Simulation summary

Formula & Symmetry & Functional & Remark & Result \\
\hline
CdBeMg4Te6 & Cm, monoclinic & r2SCAN & - & hole mass (harmonic mean over directions) 0.497 m_e; highest zone-centre vibration of the computed cell 400.7 cm⁻¹; energy of mixing from Be5CdTe6 and Mg5CdTe6 in the P31m structure 15.75 meV/atom \\
NaH2I & Pmmn & r2SCAN & doubtful & hole mass (harmonic mean over directions) 1.322 m_e \\
AuCaO2 & C2/m, monoclinic & WC & - & hole mass (harmonic mean over directions) 0.619 m_e \\
YSc2InN4 & Cmmm & revTPSS & - & hole mass (harmonic mean over directions) 0.431 m_e \\
Bi2Mg2BaO8 & R-3, rhombohedral & N12 & doubtful & hole mass (harmonic mean over directions) 1.373 m_e \\
Ag2TeI4 & I4/m, tetragonal & GFN1-xTB (tight binding) & doubtful & hole mass (harmonic mean over directions) 3.667 m_e \\
Sn2ZrS3Se3 & R3, rhombohedral & LDA & doubtful: the gap is so narrow that the bands may be inverted & hole mass (harmonic mean over directions) 0.453 m_e \\
SnRhTiLi & F-43m, cubic & PBEsol & doubtful & hole mass (harmonic mean over directions) 1.088 m_e \\